Computed values

| Formula | Case | Theory | Remark | Base-10 logarithm of the per-site forward rate constant in s⁻¹ at 200 °C and unit coverages | Base-10 logarithm of the per-site forward rate constant in s⁻¹ at 300 °C and unit coverages | Base-10 logarithm of the per-site forward rate constant in s⁻¹ at 400 °C and unit coverages |
|---|---|---|---|---|---|---|
| reaction NH* + O* → OH* + N* on Si-terminated CoSi2(111) precovered with 9.9 N per nm² | A = 1.12 nm² | harmonic transition-state theory on rev-vdW-DF2 | this method missed its lab check on clean surfaces' barriers; the surface itself rearranges; the layer rearranges into a higher form than its reference, and a lower one may exist; an adsorbed state may be short-lived; the program warned about an electronic state; may include a further rebuilding of the surface; a lower minimum lies just before the saddle | 13.0 | 13.1 | 13.1 |